Computed values

[r2SCAN meta-GGA] AgGa2 [P4/mmm]: plasma frequency = 7.69 eV, rms Fermi velocity = 11.7 ×10⁵ m/s, resistivity times mean free path = 10.2 ×10⁻¹⁶ Ω m², lowest plasma frequency = 7.06 eV, highest plasma frequency = 7.98 eV, resistivity times mean free path along best axis = 9.88 ×10⁻¹⁶ Ω m²
[r2SCAN meta-GGA] Sc3CoSn [P6_3/mmc]: bulk modulus = 71 GPa
[r2SCAN+rVV10] CsHg2InCl4 [P1]: electron effective mass = 1.20 electron masses
[r2SCAN meta-GGA] Hf4CoP [P4/mcc]: reflectance (450 nm) = 47 %, reflectance (550 nm) = 48 %, reflectance (633 nm) = 52 %, reflectance (650 nm) = 53 %
[r2SCAN+rVV10 shifted to the HSE06 gap] C10H4O9Sr2 [C2/c]: refractive index at 589 nm (nearly perpendicular to the ab plane) = 1.64, refractive index at 589 nm (at 6° from a) = 1.92, refractive index at 589 nm (along b) = 1.94
[r2SCAN+rVV10] Sr3PtSb2 [Pnma]: nearest neighbours (Pt–Sb) = 2.79 Å, nearest neighbours (Sr–Pt) = 3.14 Å
[r2SCAN meta-GGA] Sr2Rh4CuSn3 [P-4m2]: volume = 21 Å³ per atom
[r2SCAN shifted to the HSE06 gap] RhF4 [Fdd2]: theoretical onset above band gap = 0.20 eV, onset of direct absorption at 10 per μm = 2.09 eV, direct absorption at 589 nm = 17 per μm, efficiency of an ideal solar cell 0.5 μm thick by direct absorption = 16.3 %
[r2SCAN meta-GGA] LaNiAl4 [Pmma]: reflectance (450 nm) = 59 %, reflectance (550 nm) = 62 %, reflectance (633 nm) = 60 %, reflectance (650 nm) = 60 %
[r2SCAN meta-GGA] dietzeite (Ca2CrO4(IO3)2·H2O): electrons per atom (filled shells, Cr 3d) = 3.9, band centre from the valence band top (filled shells, Cr 3d) = -3.52 eV, electrons per atom (filled shells, H 1s) = 0.3, band centre from the valence band top (filled shells, H 1s) = -6.41 eV, electrons per atom (filled shells, I 5p) = 2.2, band centre from the valence band top (filled shells, I 5p) = -4.66 eV
[r2SCAN meta-GGA] Hf5NiSn3 [P63/mcm]: shear modulus = 64.9 GPa, Young's modulus = 166 GPa, Poisson ratio = 0.28, density = 11.9 g/cm³, hydrostatic bulk modulus = 126 GPa, universal anisotropy index = 0.07
[r2SCAN meta-GGA] Hf3O [P6_322]: volume = 17 Å³ per atom
[r2SCAN meta-GGA] LiPbGaF6 [P312]: electron density of states mass = 0.95 m_e, effective density of conduction states at 300 K = 2.3e+19 per cm³, distance to the next conduction band = 1.17 eV, hole mass = 1.2 m_e, hole density of states mass = 1.9 m_e, effective density of valence states at 300 K = 6.5e+19 per cm³
[r2SCAN+U] NaMnFe2(PO4)3 [C2/c]: electron mass (along b) = 8.4 m_e, electron mass (along c) = 32 m_e
[r2SCAN meta-GGA] NiAuAs2 [P-3m1]: states at the Fermi level = 0.38 per eV per atom
[r2SCAN meta-GGA] MgIr4Si6 [I-42m]: states at the Fermi level per eV per atom of its element (Ir 5d) = 0.088, states at the Fermi level per eV per atom of its element (Si 3p) = 0.11
[r2SCAN meta-GGA] Fe5Si [C2/m]: site moments (Si) = -0.13 μB
[r2SCAN meta-GGA] Ti2NbIn [Cmcm]: reflectance (450 nm) = 50 %, reflectance (550 nm) = 53 %, reflectance (633 nm) = 52 %, reflectance (650 nm) = 53 %
[r2SCAN meta-GGA] YRuAl [Pbcm]: plasma frequency = 2.72 eV, rms Fermi velocity = 2.93 ×10⁵ m/s, resistivity times mean free path = 20.8 ×10⁻¹⁶ Ω m², lowest plasma frequency = 2.24 eV, highest plasma frequency = 3.16 eV, resistivity times mean free path along best axis = 16.6 ×10⁻¹⁶ Ω m²
[r2SCAN meta-GGA] LiAg3O2 [Ibam]: distance to the next valence band = 0.16 eV
[r2SCAN meta-GGA] Na6Po2O [P-3m1]: field gradient Vzz (Na) = -1.99 ×10²¹ V/m², field gradient's asymmetry (Na) = 0.25, quadrupole coupling size (Na) = 5.00 MHz, highest NQR line (Na) = 2.52 MHz, field gradient Vzz (Po) = 3.75 ×10²¹ V/m², field gradient's asymmetry (Po) = 0.00
[r2SCAN+rVV10] Ga(NH3)2Cl3 [C2/m]: mean Bader basin volume (Ga) = 8.6 Å³, mean Bader basin volume (N) = 13.9 Å³, mean Bader basin volume (H) = 3.4 Å³, mean Bader basin volume (Cl) = 30.2 Å³
[HSE06 hybrid DFT] C22H16F6N4O8S2U [P-1]: theoretical least direct gap = 3.23 eV, theoretical band gap with spin-orbit coupling = 3.04 eV, theoretical least direct gap with spin-orbit coupling = 3.04 eV
[HSE06 hybrid DFT] N2SeS2O2 [C2/c]: theoretical band gap = 2.3 eV